DFT results

Q: What does r2SCAN with spin–orbit coupling give for mobile electrons in tetragonal barium yttrium tantalate?
A: The peak relaxation-time-normalized power factor at room temperature with S at least 100 μV K⁻¹ in absolute value is 21 ×10¹⁰ W/(m K² s).

Q: What does r2SCAN with spin–orbit coupling give for mobile electrons in monoclinic potassium hexachlorotellurate?
A: The maximum power factor per unit relaxation time (PF/τ) at room temperature is 6.1 ×10¹⁰ W/(m K² s), the maximum power factor per unit relaxation time (PF/τ) at 600 K is 8.7 ×10¹⁰ W/(m K² s) and the maximum power factor per unit relaxation time (PF/τ) at 900 K is 8.2 ×10¹⁰ W/(m K² s).

Task: estimate the HSE06 with spin–orbit coupling result for mobile electrons in monoclinic Cu2Se2SiTe2Zn (C2, #5).
Answer: peak relaxation-time-normalized power factor at room temperature with S at least 100 μV K⁻¹ in absolute value 5.2 ×10¹⁰ W/(m K² s)

Task: estimate the r2SCAN with spin–orbit coupling result for electrons in YMoB4 (Pbam) (remark: The undoped crystal's own electrons and holes change the coefficient by 10 μV/K or more up to 10¹⁸ per cm³ at 300 K, up to 10¹⁹ at 600 K and up to 10²⁰ at 900 K, and the second set's often at heavier doping and lower temperature too. Those values hang on the gap, and on giving electrons and holes the same relaxation time. r2SCAN usually makes a gap too narrow. HSE06 gives these bands a gap of 0.54 eV).
Answer: maximum power factor per unit relaxation time (PF/τ) at room temperature 28 ×10¹⁰ W/(m K² s), maximum power factor per unit relaxation time (PF/τ) at 600 K 62 ×10¹⁰ W/(m K² s) and maximum power factor per unit relaxation time (PF/τ) at 900 K 81 ×10¹⁰ W/(m K² s)